{"compound": "a single Zr adatom at a B step (with a triangular microfacet) of Pt(111)", "method": "transition-state theory on PBEsol", "remark": "the same calculation in r2SCAN+rVV10 missed its lab check on barriers; the adatom is metastable, as it's lower once it enters or rearranges the surface", "edge-diffusion jump rate per path along the base of the step at 25 °C [s⁻¹]": 210, "edge-diffusion jump rate per path along the base of the step at 100 °C [s⁻¹]": 21000, "edge-diffusion jump rate per path along the base of the step at 250 °C [s⁻¹]": 4.1e+06, "edge-diffusion jump rate per path along the base of the step at 400 °C [s⁻¹]": 7.7e+07}